Computed values

Within rev-vdW-DF2, Cl adatom on free-standing monolayer 2H-MoSe2 (remark: such values missed their lab check) is found to have an ε(+/0) − Ev of -0.10 eV, an Ec − ε(+/0) of 1.59 eV, a defect level ε(+1/0) with respect to the vacuum level of -5.63 eV, an ε(0/-) − Ev of 0.59 eV, an Ec − ε(0/-) of 0.90 eV and a defect level ε(0/-1) with respect to the vacuum level of -4.94 eV. Within LAK + Landauer transport, the hcp Ru(0001) / 4 atomic planes of W2N (fcc metal with ordered N in half of its octahedral holes)(001) / hcp Ru(0001) junction (bottom-up layer order, 15:5:15 surface meshes in the common cell, largest strain 2.4%, in-plane misorientation of close-packed rows 4° between layers 1 and 2 and 4° between layers 2 and 3) (remark: the same calculation in r2SCAN missed its lab check on sharp joins of pure metals; an idealized interface; a layer is distorted or partly rebuilt; a lower structure may exist) is found to have an AR of 2.68 fΩ m², a mean electron reflection probability of 82.0 % and an area-normalized Landauer conductance of 0.3057 ×10¹⁵ S/m².